At the r²SCAN+rVV10 level, C8H7BaNO5 (P-1, no. 2) shows an electron mass (at 18° from b) of 1.8 m_e, an electron mass (at 11° from c) of 2.0 m_e and an electron mass (at 18° from the normal to the bc plane) of 17 m_e.